First-principles data

Q: What does DFT (PBE) give for Ti [P6/mmm, #191] (remark: without LO-TO splitting)?
A: The ω_max(Γ) is 215 cm-1.

Task: estimate the PET-OMAD-S (machine-learned potential) result for Rb3VO8 [I-42m, #121] (remark: without LO-TO splitting).
Answer: ω_max(Γ) 936 cm-1

Q: What does DFT (PBEsol) give for Y2C [R-3m, #166] (-3% uniaxial strain parallel to [0001])?
A: The avg. transverse strain εT is 0.383 %.

Q: What does PET-OMAD-S (machine-learned potential) give for HfZr3N4 [P-6m2, #187]?
A: The volume per atom is 11.6 Å³/atom.

Task: estimate the DFT-LDA result for CsCl-type CoAl (external pressure of 6 GPa).
Answer: volume per atom 10.5 Å³/atom

Task: estimate the DFT-LDA result for NiCuAl2 [P4/mmm].
Answer: density of states within about 0.2 eV of the Fermi energy 0.214 states/eV per atom, mean carrier speed at the Fermi energy 9.497 10⁵ m/s, polycrystalline shear modulus in the Voigt-Reuss-Hill approximation 79.54 GPa, Young's modulus (Voigt–Reuss–Hill average) 207.0 GPa, elastic stiffness coefficient c11 229.6 GPa and elastic stiffness coefficient c12 146.8 GPa

Q: What does r2SCAN meta-GGA give for cubic CdF2?
A: The reciprocal of the direction-averaged inverse hole effective mass is 2.721 m0.

Task: estimate the PET-MAD-S 1.6 (machine-learned potential) result for 1T-LiTiS2.
Answer: E_f -1.67 eV/atom